{"formula": "alpha-tin(II) oxide", "case": "C on the O site (C_O)", "xc": "DD-RSH-CAM", "remark": "this charge state isn't settled", "closest carbon–tin distance, charge state 0 [Å]": 2.17, "magnitude of the C displacement from its lattice site for defect charge 0 [Å]": 0.03, "closest carbon–tin distance, charge state -1 [Å]": 2.17, "magnitude of the C displacement from its lattice site for defect charge -1 [Å]": 0.02, "closest carbon–tin distance, charge state -2 [Å]": 2.16, "magnitude of the C displacement from its lattice site for defect charge -2 [Å]": 0.02}